First-principles data

Calculations on cubic ReOsBaNaO$_{6}$ (F-43m) with DFT-HSE06 yield a total magnetic moment per atom of 0.00 Bohr magnetons per atom.
With DFT-r2SCAN, we obtain for monoclinic Fe$_{2}$CaSrAs$_{3}$P (Pm) a total magnetic moment per atom of 0.00 Bohr magnetons per atom.
Calculations on rhombohedral Fe$_{7}$Nb$_{4}$Zr$_{2}$ (R-3m) with DFT-r2SCAN yield a total magnetic moment per atom of 1.06 Bohr magnetons per atom.
Calculations on monoclinic UPaLiO$_{6}$ (C2/m) with DFT-r2SCAN yield a total magnetic moment per atom of 0.00 Bohr magnetons per atom.
With DFT-r2SCAN, we obtain for cubic cobalt digermanide (Fm-3m) a total magnetic moment per atom of 0.00 Bohr magnetons per atom.
With r2SCAN+rVV10, we obtain for monoclinic TiKTe$_{2}$ (Cm) (remark: the magnetic order is undecided) a total magnetic moment per atom of 0.25 Bohr magnetons per atom.
Calculations on tetragonal Y$_{4}$B$_{3}$ (I4/mmm) with DFT-r2SCAN yield a total magnetic moment per atom of 0.00 Bohr magnetons per atom.
Calculations on RbK2I2 (P4/nmm) with rev-vdW-DF2 yield a total magnetic moment per atom of 0.00 Bohr magnetons per atom.
With DFT-r2SCAN, we obtain for tetragonal gallium niobate (I4$_{1}$/a) a total magnetic moment per atom of 0.00 Bohr magnetons per atom.
Calculations on monoclinic Co$_{4}$Mg$_{3}$Ge$_{3}$ (P2$_{1}$/m) with DFT-r2SCAN (remark: the magnetic order is undecided) yield a total magnetic moment per atom of 0.19 Bohr magnetons per atom.
Calculations on rhombohedral Tc$_{3}$Ba$_{4}$O$_{12}$ (R-3m) with DFT-PBEsol yield a total magnetic moment per atom of 0.01 Bohr magnetons per atom.
Calculations on monoclinic molybdenum tetrasulfide (Pm) with r2SCAN+rVV10 yield a total magnetic moment per atom of 0.00 Bohr magnetons per atom.
Calculations on Ca2NiMoO6 (P21/c) with r2SCAN+U yield a total magnetic moment per atom of 0.00 Bohr magnetons per atom.
With DFT-r2SCAN, we obtain for SrV3Si2 (C2/m) a total magnetic moment per atom of 0.01 Bohr magnetons per atom.
With r2SCAN+rVV10, we obtain for rhombohedral Ca$_{2}$SCl$_{2}$ (R-3m) a total magnetic moment per atom of 0.00 Bohr magnetons per atom.
Calculations on tetragonal AlMn$_{2}$WC (P4/mmm) with DFT-r2SCAN yield a total magnetic moment per atom of 0.00 Bohr magnetons per atom.
With r2SCAN+rVV10, we obtain for Y2PtSe4 (Pbam) a total magnetic moment per atom of 0.00 Bohr magnetons per atom.
Calculations on tetragonal Co$_{2}$EuC$_{2}$ (I4/mmm) with DFT-r2SCAN yield a total magnetic moment per atom of 1.36 Bohr magnetons per atom.
Calculations on monoclinic BiIn$_{5}$Se (C2/m) with r2SCAN+rVV10 yield a total magnetic moment per atom of 0.00 Bohr magnetons per atom.
With rev-vdW-DF2, we obtain for monoclinic TiBaK$_{2}$S$_{5}$ (P2$_{1}$) a total magnetic moment per atom of 0.00 Bohr magnetons per atom.
With DFT-r2SCAN, we obtain for tetragonal Pt$_{2}$BaSi$_{2}$ (I4/mmm) a total magnetic moment per atom of 0.00 Bohr magnetons per atom.
Calculations on La2ScNiPt2C4 (Pmm2) with DFT-r2SCAN yield a total magnetic moment per atom of 0.00 Bohr magnetons per atom.
Calculations on triclinic CoBi$_{2}$Te$_{5}$ (P-1) with r2SCAN+rVV10 yield a total magnetic moment per atom of 0.00 Bohr magnetons per atom.
Calculations on triclinic Be$_{2}$As$_{2}$O$_{7}$ (P-1) with DFT-PBEsol yield a total magnetic moment per atom of 0.00 Bohr magnetons per atom.